[rev-vdW-DF2] reaction Ru(C6H6)(chd)* → Ru(C6H6)* + chd* on Ru(10-15) precovered with 5.9 NH per nm², 1.69 nm² cell, chd: 1,3-cyclohexadiene (remark: the barrier may be far too high, as the path may not begin at the reactant's lowest pose; the layer rearranges into a higher form than its reference, and a lower one may exist; the search may have missed a lower arrangement of the layer; DFT didn't follow the whole path): transition-state Ru–C bond length for the bond being broken = 2.16 angstrom, ν_imag of the transition state (magnitude, slab frozen) = 113 cm^-1, net Bader charge of the adsorbate at the transition state = -0.52 e, zero-point energy contribution to the forward activation barrier = -0.07 eV